Calculated properties

[DFT-r2SCAN] Ba3Au4Al4 (I-43m): absorption cross section per unit volume of a small sphere in water from 400 to 700 nm = 23 μm²/μm³, absorption cross section per unit volume of a small sphere in water from 700 to 1350 nm = 5.9 μm²/μm³
[DFT-r2SCAN] Ti2FeB2 (Cmmm): absorption cross section per unit volume of a small sphere in water from 400 to 700 nm = 12 μm²/μm³, absorption cross section per unit volume of a small sphere in water from 700 to 1350 nm = 5.3 μm²/μm³
[DFT-r2SCAN] Ga₆IrRu₅ (Immm): absorption cross section per unit volume of a small sphere in water from 400 to 700 nm = 18 μm²/μm³, absorption cross section per unit volume of a small sphere in water from 700 to 1350 nm = 11 μm²/μm³
[DFT-r2SCAN] Ti8Sb (I4/mmm): absorption cross section per unit volume of a small sphere in water from 400 to 700 nm = 14 μm²/μm³, absorption cross section per unit volume of a small sphere in water from 700 to 1350 nm = 4.4 μm²/μm³
[DFT-r2SCAN] AlNbZrC (P6₃mc): absorption cross section per unit volume of a small sphere in water from 400 to 700 nm = 13 μm²/μm³, absorption cross section per unit volume of a small sphere in water from 700 to 1350 nm = 5.4 μm²/μm³
[DFT-r2SCAN] AlAg₆ (I4/mmm): absorption cross section per unit volume of a small sphere in water from 400 to 700 nm = 21 μm²/μm³, absorption cross section per unit volume of a small sphere in water from 700 to 1350 nm = 1.3 μm²/μm³
[DFT-r2SCAN] ZnCu₃Ca₃ (C2/m): absorption cross section per unit volume of a small sphere in water from 400 to 700 nm = 34 μm²/μm³, absorption cross section per unit volume of a small sphere in water from 700 to 1350 nm = 4.5 μm²/μm³
[DFT-r2SCAN] Sc3Hf2Sb3 (P63/mcm): absorption cross section per unit volume of a small sphere in water from 400 to 700 nm = 17 μm²/μm³, absorption cross section per unit volume of a small sphere in water from 700 to 1350 nm = 7.0 μm²/μm³